1. Hg3S2Se [Cc, no. 9]: PET-MAD-S 1.6 (machine-learned potential) incompressibility 51 GPa
2. ordered RbSr0.5Ca0.5As0.5P0.5 [Pm, no. 6], (2+2) SL: DFT (PBEsol) incompressibility 22 GPa
3. ordered ScHf2As0.5P0.5 [Amm2, no. 38], (1+1) SL: SevenNet-l3i5 (machine-learned potential) incompressibility 114 GPa
4. CeSnO4 [R-3m, no. 166], (2+2) SL: PET-OMat-S (machine-learned potential) incompressibility 175 GPa
5. ZrTaV4 [F-43m], 1 + 1 superlattice: PET-MAD-S 1.6 (machine-learned potential) incompressibility 132 GPa
6. HfTaSi [Ima2, no. 46]: PET-MAD-S 1.6 (machine-learned potential) incompressibility 160 GPa
7. TiRhCu4 [F-43m, no. 216]: DFT (r2SCAN) incompressibility 185 GPa
8. HfNbS2Te2 [P3m1, no. 156]: rVV10 incompressibility 35 GPa